Relaxed structures from a DFT study of Ti on Ga's site at the As core of the 30° Shockley partial in GaAs (F-43m)

They can include metastable forms and reference structures, such as a clean host or a free molecule. Learned potentials proposed many of the starting structures, and made any amorphous part.

The defect in the dipole's cell (As288Ga287Ti, net moment 1 μB), relaxed in r2SCAN:
576
Lattice="21.4436 -19.6645 0.9696 20.3312 19.6645 -0.8532 0 0 16.0337" pbc="T T T"
As 12.494 9.408 -0.368
Ga 28.721 10.219 -0.282
As 17.191 6.126 -0.191
As 24.15 6.12 -0.153
Ga 19.513 6.937 -0.155
Ga 26.456 6.933 -0.205
As 19.488 9.391 -0.165
As 26.425 9.384 -0.206
Ga 14.83 10.216 -0.238
Ga 21.805 10.204 -0.157
As 14.856 12.676 -0.208
Ga 24.217 3.668 -0.101
As 21.806 12.66 -0.12
Ga 17.189 13.488 -0.132
Ga 24.116 13.476 -0.145
As 24.139 15.93 -0.067
Ga 15.173 0.386 0.045
As 17.253 15.943 -0.045
Ga 19.584 16.777 -0.016
As 12.929 -0.523 0.129
Ga 26.861 -2.858 0.233
Ga 12.994 -2.961 0.323
As 31.644 -3.584 0.392
Ga 10.725 -6.311 0.483
Ga 31.624 -6.065 0.491
As 10.75 -3.904 0.508
As 8.389 -7.013 0.605
Ga 6.101 -2.901 0.736
Ga 34.001 -2.807 0.86
As 6.137 -0.429 0.892
Ga 3.9 0.443 0.978
As 41.225 -0.424 1.103
Ga 38.936 0.411 1.162
As 4.218 2.885 1.204
As 34.164 -0.365 1.28
Ga 6.58 3.685 1.266
As 6.636 6.143 1.363
Ga 34.489 3.746 1.507
As 34.526 6.188 1.538
Ga 8.982 6.926 1.542
Ga 11.328 10.255 1.61
As 11.422 2.788 1.655
As 32.19 2.994 1.675
As 13.686 6.124 1.71
Ga 29.908 6.993 1.674
As 29.891 9.432 1.699
Ga 13.736 3.666 1.78
Ga 27.679 3.676 1.849
As 27.621 6.132 1.791
Ga 16.015 6.942 1.798
As 16 9.399 1.78
As 22.959 9.385 1.843
Ga 18.326 10.211 1.836
Ga 25.269 10.196 1.807
As 25.26 12.647 1.841
As 9.555 -0.641 1.858
As 18.427 2.853 1.9
As 25.381 2.854 1.907
Ga 20.741 3.668 1.914
As 20.677 6.12 1.858
Ga 22.99 6.932 1.851
As 18.34 12.667 1.874
Ga 20.66 13.486 1.895
As 23.219 -0.421 2.043
As 30.043 -0.408 1.953
Ga 25.519 0.402 2.005
As 20.71 15.942 1.981
Ga 23.025 16.774 1.965
As 16.271 -0.422 2.102
Ga 11.755 0.368 2.079
Ga 18.569 0.405 2.059
As 18.73 -16.789 2.21
Ga 21.041 -15.958 2.176
As 21.044 -3.686 2.188
Ga 16.411 -2.874 2.219
Ga 23.356 -2.871 2.188
As 21.106 -13.503 2.251
Ga 16.498 -12.671 2.314
Ga 23.426 -12.684 2.259
As 16.503 -10.222 2.338
As 23.45 -10.227 2.287
Ga 18.811 -9.407 2.292
Ga 25.774 -9.413 2.328
As 18.79 -6.955 2.275
As 25.768 -6.956 2.302
Ga 21.101 -6.139 2.256
As 14.128 -3.73 2.332
As 28.052 -3.678 2.281
Ga 30.373 -2.82 2.318
Ga 14.161 -6.178 2.365
Ga 28.093 -6.133 2.373
Ga 9.549 -3.03 2.449
Ga 32.171 0.654 2.377
As 30.45 -10.26 2.473
Ga 11.876 -9.446 2.473
As 11.862 -7.005 2.506
As 32.794 -6.933 2.531
Ga 7.23 -6.21 2.626
As 7.243 -3.769 2.686
Ga 35.136 -6.149 2.755
As 35.192 -3.692 2.842
Ga 7.481 0.407 2.795
Ga 37.548 -2.89 2.938
As 2.829 -0.425 2.986
Ga 0.546 0.42 3.041
As 37.791 -0.437 3.149
Ga 35.508 0.366 3.245
As 7.788 2.827 3.261
As 35.616 2.856 3.461
Ga 10.166 3.579 3.583
As 10.163 6.067 3.578
Ga 33.379 6.986 3.564
As 12.494 9.405 3.641
Ga 31.084 3.845 3.69
As 31.05 6.26 3.682
Ga 12.491 6.93 3.688
Ga 28.737 10.219 3.724
As 14.924 2.85 3.831
As 28.841 2.86 3.841
As 17.188 6.124 3.819
Ga 26.464 6.945 3.801
As 19.489 9.392 3.842
As 26.432 9.396 3.801
Ga 14.827 10.22 3.772
As 14.847 12.682 3.803
As 21.915 2.852 3.928
Ga 17.25 3.669 3.885
Ga 24.218 3.669 3.905
As 24.158 6.122 3.853
Ga 19.511 6.937 3.855
Ga 21.807 10.208 3.851
As 21.816 12.665 3.887
Ga 17.18 13.488 3.881
Ga 24.129 13.484 3.863
As 24.178 15.943 3.939
Ga 22.06 0.402 4.036
Ga 28.913 0.38 3.977
As 17.235 15.943 3.976
Ga 19.562 16.775 3.999
As 19.765 -0.419 4.055
As 26.628 -0.422 4.053
Ga 15.062 0.406 4.081
As 22.183 -16.783 4.174
Ga 17.577 -15.965 4.232
Ga 24.511 -15.951 4.185
As 17.581 -3.693 4.219
As 24.531 -3.692 4.216
Ga 19.881 -2.87 4.183
Ga 26.848 -2.865 4.249
As 12.743 -0.442 4.199
As 17.639 -13.506 4.301
As 24.583 -13.497 4.266
Ga 19.949 -12.684 4.264
Ga 26.916 -12.684 4.327
As 19.965 -10.228 4.293
As 26.95 -10.222 4.346
Ga 22.281 -9.411 4.288
As 22.266 -6.956 4.269
Ga 17.633 -6.145 4.282
Ga 24.586 -6.144 4.291
Ga 12.944 -2.891 4.312
As 13.05 -10.244 4.444
Ga 15.352 -9.42 4.358
Ga 29.285 -9.407 4.45
As 15.333 -6.974 4.352
As 29.299 -6.933 4.402
As 31.66 -3.582 4.397
Ga 10.675 -6.153 4.502
Ga 31.629 -6.065 4.495
As 10.643 -3.677 4.528
As 8.385 -6.998 4.613
Ga 6.165 -2.907 4.737
As 6.396 -0.442 4.848
Ga 34.041 -2.844 4.853
Ga 32.256 0.649 4.86
Ga 4.078 0.418 4.952
As 41.153 -0.425 5.135
Ga 38.865 0.414 5.206
As 4.245 2.875 5.203
As 34.38 -0.431 5.276
Ga 6.593 3.681 5.259
As 6.644 6.142 5.361
Ga 34.51 3.751 5.487
As 34.535 6.192 5.548
Ga 8.986 6.931 5.542
As 32.228 2.974 5.639
Ga 11.328 10.259 5.616
As 11.383 2.784 5.693
As 13.676 6.114 5.723
Ga 29.903 7.003 5.713
As 29.891 9.439 5.72
Ga 13.722 3.649 5.801
Ga 27.67 3.682 5.827
As 27.617 6.137 5.799
Ga 16.009 6.936 5.807
As 15.998 9.395 5.786
Ga 18.325 10.207 5.843
Ga 25.27 10.196 5.816
As 30.243 -0.35 5.946
As 18.439 2.857 5.907
As 25.374 2.855 5.916
Ga 20.75 3.67 5.921
As 20.682 6.122 5.864
Ga 22.995 6.934 5.856
As 22.961 9.386 5.851
As 25.259 12.646 5.855
As 18.343 12.664 5.879
Ga 20.663 13.485 5.899
Ga 18.599 0.408 6.035
Ga 25.483 0.401 6.043
As 20.717 15.942 5.979
Ga 23.032 16.78 5.96
As 16.31 -0.422 6.053
As 23.194 -0.423 6.068
As 18.715 -16.787 6.222
Ga 21.03 -15.955 6.188
As 21.042 -3.688 6.203
Ga 16.414 -2.875 6.211
Ga 23.352 -2.873 6.201
As 21.101 -13.5 6.261
Ga 16.505 -12.669 6.322
Ga 23.42 -12.675 6.269
As 23.45 -10.22 6.295
Ga 18.813 -9.406 6.304
Ga 25.776 -9.404 6.337
As 18.789 -6.954 6.29
As 25.775 -6.946 6.31
Ga 21.1 -6.14 6.268
As 14.123 -3.713 6.297
As 28.075 -3.657 6.283
Ga 30.401 -2.783 6.315
Ga 11.625 0.384 6.262
As 16.506 -10.221 6.354
Ga 11.878 -9.449 6.45
Ga 14.164 -6.165 6.354
Ga 28.103 -6.117 6.376
As 30.451 -10.257 6.479
As 11.869 -7.009 6.45
As 32.79 -6.931 6.541
Ga 7.23 -6.215 6.642
Ga 9.525 -3.01 6.644
As 7.227 -3.775 6.728
Ga 35.131 -6.146 6.774
As 35.176 -3.688 6.878
As 2.867 -0.417 6.928
Ga 37.527 -2.878 6.96
Ga 0.579 0.421 7
Ga 7.351 0.435 6.964
As 37.707 -0.418 7.205
As 9.519 -0.613 7.263
Ga 35.411 0.444 7.336
As 7.754 2.857 7.285
As 35.6 2.901 7.483
Ga 10.145 3.61 7.608
As 10.153 6.09 7.588
Ga 33.372 6.992 7.572
As 12.495 9.412 7.648
Ga 31.085 3.727 7.676
As 31.07 6.18 7.68
Ga 12.488 6.939 7.696
Ga 28.725 10.223 7.735
As 14.95 2.855 7.838
As 28.813 2.884 7.839
As 17.198 6.134 7.826
Ga 26.459 6.936 7.812
As 26.428 9.387 7.81
Ga 14.831 10.218 7.779
As 14.857 12.678 7.809
Ga 28.999 0.44 7.911
As 21.914 2.851 7.94
Ga 17.264 3.684 7.89
Ga 24.219 3.67 7.916
As 24.152 6.122 7.863
Ga 19.518 6.942 7.862
As 19.491 9.395 7.851
Ga 21.808 10.208 7.86
As 21.808 12.662 7.897
Ga 17.189 13.489 7.885
Ga 24.118 13.478 7.872
As 24.141 15.933 7.949
As 26.699 -0.41 8.03
As 17.253 15.944 7.972
Ga 19.584 16.778 8.002
As 12.977 -0.454 8.14
As 19.732 -0.416 8.073
Ga 15.222 0.417 8.059
Ga 22.031 0.399 8.056
As 22.19 -16.783 8.173
Ga 17.579 -15.96 8.249
Ga 24.516 -15.952 8.181
As 17.565 -3.687 8.229
As 24.542 -3.684 8.223
Ga 19.869 -2.868 8.193
Ga 26.861 -2.857 8.25
As 17.639 -13.503 8.313
As 24.585 -13.497 8.265
Ga 19.949 -12.683 8.276
Ga 26.917 -12.688 8.326
As 19.97 -10.227 8.302
Ga 22.285 -9.408 8.298
As 22.273 -6.954 8.278
Ga 17.622 -6.141 8.292
Ga 24.593 -6.138 8.298
Ga 12.991 -2.916 8.314
As 26.95 -10.225 8.351
Ga 15.339 -9.413 8.366
As 15.315 -6.96 8.36
As 29.293 -6.928 8.409
As 31.644 -3.582 8.408
As 13.03 -10.222 8.455
Ga 29.281 -9.399 8.452
Ga 10.733 -6.304 8.498
Ga 31.624 -6.063 8.505
As 10.761 -3.894 8.513
As 8.395 -7.008 8.621
Ga 6.104 -2.899 8.749
Ga 34.001 -2.806 8.877
As 6.146 -0.424 8.896
Ga 3.906 0.444 8.992
As 41.224 -0.424 9.123
Ga 38.935 0.411 9.181
As 4.215 2.889 9.218
As 34.163 -0.365 9.297
Ga 6.573 3.695 9.277
As 6.633 6.153 9.376
Ga 34.489 3.746 9.524
Ga 8.972 6.959 9.543
As 34.527 6.188 9.556
Ga 11.329 10.263 9.624
As 11.428 2.822 9.675
As 32.19 2.994 9.693
As 13.692 6.138 9.725
Ga 29.909 6.996 9.691
As 29.893 9.436 9.716
As 9.596 -0.615 9.793
Ga 13.745 3.683 9.797
As 27.623 6.134 9.808
Ga 16.021 6.95 9.815
As 16.003 9.406 9.797
Ga 25.274 10.202 9.824
As 18.436 2.859 9.919
As 25.382 2.855 9.925
Ga 20.748 3.673 9.932
Ga 27.679 3.678 9.866
As 20.682 6.125 9.874
Ga 22.995 6.937 9.868
As 22.964 9.39 9.86
Ga 18.329 10.216 9.853
As 18.343 12.671 9.891
As 25.267 12.654 9.857
Ga 20.663 13.489 9.912
As 30.043 -0.408 9.97
Ga 25.52 0.402 10.023
As 20.713 15.944 9.998
Ga 23.029 16.776 9.982
As 16.297 -0.415 10.112
As 23.22 -0.42 10.062
Ga 11.784 0.408 10.069
Ga 18.589 0.411 10.076
As 18.73 -16.79 10.228
Ga 21.041 -15.957 10.194
As 21.045 -3.686 10.206
Ga 16.415 -2.868 10.234
Ga 23.357 -2.87 10.206
As 21.106 -13.502 10.269
Ga 16.499 -12.671 10.331
Ga 23.425 -12.683 10.277
As 23.45 -10.227 10.305
Ga 18.812 -9.407 10.309
Ga 25.774 -9.412 10.345
As 18.791 -6.954 10.292
As 25.768 -6.955 10.32
Ga 21.103 -6.138 10.273
As 14.121 -3.701 10.334
As 28.052 -3.677 10.298
Ga 30.373 -2.82 10.335
As 16.504 -10.221 10.356
Ga 14.158 -6.157 10.377
Ga 28.093 -6.132 10.389
Ga 9.563 -3.003 10.445
Ga 32.17 0.654 10.394
As 30.445 -10.237 10.483
Ga 11.877 -9.439 10.491
As 11.863 -6.994 10.525
As 32.794 -6.927 10.546
Ga 7.238 -6.199 10.64
As 7.257 -3.754 10.697
Ga 35.137 -6.146 10.771
Ga 7.508 0.422 10.778
As 35.192 -3.69 10.859
Ga 37.548 -2.889 10.956
As 2.838 -0.423 11.002
Ga 0.552 0.421 11.059
As 37.79 -0.436 11.167
Ga 35.508 0.366 11.263
As 7.789 2.844 11.265
As 35.617 2.855 11.479
Ga 10.145 3.662 11.558
As 10.154 6.125 11.572
Ga 33.379 6.989 11.581
Ga 31.084 3.846 11.707
As 31.05 6.261 11.699
Ga 12.495 6.946 11.698
As 12.497 9.417 11.657
Ga 28.739 10.226 11.741
As 14.932 2.86 11.844
As 17.194 6.13 11.835
Ga 26.466 6.948 11.818
As 26.434 9.4 11.817
Ga 14.83 10.227 11.788
As 14.849 12.688 11.82
As 21.917 2.853 11.947
As 28.841 2.861 11.858
Ga 17.257 3.677 11.902
Ga 24.22 3.67 11.923
As 24.16 6.125 11.87
Ga 19.516 6.941 11.871
As 19.493 9.396 11.859
Ga 21.811 10.211 11.868
As 21.82 12.668 11.904
Ga 17.182 13.491 11.898
Ga 24.134 13.488 11.879
Ga 28.913 0.38 11.995
As 17.237 15.946 11.993
As 24.186 15.948 11.954
Ga 19.565 16.776 12.016
As 19.766 -0.417 12.078
As 26.627 -0.422 12.071
Ga 15.087 0.413 12.079
Ga 22.061 0.403 12.057
As 22.184 -16.782 12.191
Ga 17.578 -15.965 12.25
Ga 24.511 -15.951 12.201
As 17.58 -3.691 12.236
As 24.531 -3.692 12.234
Ga 19.88 -2.869 12.2
As 12.766 -0.408 12.19
As 17.64 -13.506 12.318
As 24.584 -13.496 12.284
Ga 19.95 -12.684 12.282
Ga 26.915 -12.682 12.344
As 19.966 -10.227 12.31
Ga 22.282 -9.41 12.305
As 22.267 -6.956 12.287
Ga 17.633 -6.143 12.298
Ga 24.587 -6.144 12.309
Ga 12.947 -2.872 12.328
Ga 26.849 -2.866 12.267
As 26.95 -10.221 12.363
Ga 15.35 -9.414 12.371
As 15.33 -6.966 12.362
As 29.298 -6.929 12.42
As 31.66 -3.581 12.414
As 13.05 -10.24 12.461
Ga 29.284 -9.402 12.469
Ga 10.675 -6.13 12.518
Ga 31.63 -6.063 12.513
As 10.641 -3.645 12.542
As 8.389 -6.989 12.629
Ga 6.175 -2.899 12.748
Ga 34.041 -2.844 12.87
As 6.429 -0.436 12.851
Ga 32.256 0.649 12.877
Ga 4.099 0.417 12.964
As 41.155 -0.424 13.15
Ga 38.867 0.415 13.222
As 4.248 2.875 13.218
As 34.379 -0.431 13.293
Ga 6.594 3.679 13.275
As 6.646 6.14 13.377
Ga 34.511 3.752 13.503
As 11.362 2.869 13.615
As 34.535 6.192 13.564
Ga 8.984 6.936 13.561
Ga 11.329 10.26 13.635
As 32.228 2.974 13.656
As 13.682 6.13 13.736
Ga 29.903 7.004 13.729
As 29.89 9.441 13.736
Ga 13.728 3.671 13.809
Ga 27.67 3.682 13.844
As 27.617 6.138 13.816
Ga 16.016 6.943 13.823
As 16.001 9.4 13.802
Ga 25.271 10.197 13.833
As 18.436 2.856 13.925
As 25.375 2.855 13.934
Ga 20.747 3.67 13.939
As 20.682 6.122 13.882
Ga 22.994 6.934 13.873
As 22.962 9.387 13.868
Ga 18.328 10.21 13.86
As 25.26 12.648 13.871
As 18.346 12.666 13.896
Ga 20.666 13.487 13.916
As 30.243 -0.351 13.964
As 20.721 15.943 13.995
Ga 23.037 16.781 13.975
As 16.298 -0.424 14.073
As 23.193 -0.423 14.088
Ga 18.589 0.407 14.056
Ga 25.483 0.401 14.061
As 18.716 -16.787 14.24
Ga 21.032 -15.956 14.206
As 21.041 -3.688 14.22
Ga 16.41 -2.876 14.227
Ga 23.351 -2.873 14.218
As 21.102 -13.5 14.279
Ga 16.504 -12.668 14.337
Ga 23.421 -12.676 14.287
As 23.451 -10.22 14.313
Ga 18.812 -9.406 14.32
As 18.788 -6.954 14.306
As 25.776 -6.947 14.328
Ga 21.1 -6.14 14.285
As 14.119 -3.713 14.313
As 28.076 -3.658 14.302
Ga 30.402 -2.783 14.333
Ti 11.558 0.445 14.263
As 16.505 -10.219 14.368
Ga 25.777 -9.405 14.356
Ga 14.162 -6.165 14.367
Ga 28.104 -6.119 14.397
As 30.45 -10.253 14.499
Ga 11.876 -9.444 14.465
As 11.864 -7.002 14.465
As 32.791 -6.93 14.559
Ga 7.232 -6.211 14.659
As 7.228 -3.768 14.745
Ga 9.526 -2.997 14.676
Ga 35.131 -6.145 14.792
As 35.177 -3.687 14.895
As 2.876 -0.416 14.939
Ga 37.528 -2.877 14.976
Ga 0.585 0.421 15.013
Ga 7.355 0.413 14.995
As 37.707 -0.418 15.221
As 7.749 2.843 15.3
As 9.528 -0.612 15.381
Ga 35.412 0.444 15.352
As 35.6 2.901 15.499
Ga 10.14 3.591 15.611
As 10.157 6.077 15.604
Ga 33.372 6.992 15.587
Ga 31.085 3.727 15.693
As 31.07 6.179 15.696
Ga 12.49 6.934 15.714
As 14.93 2.836 15.849
Ga 29 0.44 15.928
As 28.813 2.884 15.856
Ga 17.247 3.671 15.905
As 26.7 -0.41 16.047
As 21.911 2.85 15.957
As 19.724 -0.418 16.093
Ga 22.025 0.398 16.075
As 22.193 -16.783 16.19
Ga 24.521 -15.954 16.199
As 17.562 -3.688 16.245
As 24.542 -3.684 16.24
Ga 19.866 -2.869 16.21
Ga 17.579 -15.959 16.265
As 17.639 -13.502 16.329
As 24.588 -13.499 16.283
Ga 19.949 -12.682 16.292
Ga 26.922 -12.693 16.346
As 19.969 -10.226 16.319
Ga 22.285 -9.408 16.315
As 22.272 -6.954 16.294
Ga 17.62 -6.142 16.308
Ga 24.592 -6.139 16.316
As 26.952 -10.229 16.37
Ga 15.338 -9.414 16.38
As 15.313 -6.963 16.374
As 29.295 -6.934 16.43
As 13.029 -10.222 16.468
Ga 29.283 -9.407 16.477
